Calculated properties

r2SCAN gives Fe2Pt2Ni5 in C2/m a magnetic moment of 1.17 μ_B/atom.
WC gives FePb in P6/mmm a magnetic moment of 1.12 μ_B/atom.
r2SCAN predicts that the (010) surface of Fe2Pt2Pd5 in C2/m (5.7 Å film) has a magnetic moment of 1.01 μ_B/atom.
PBEsol predicts that GdZnSn2 in P4/nmm, No. 129 has a magnetic moment of 1.75 μ_B/atom.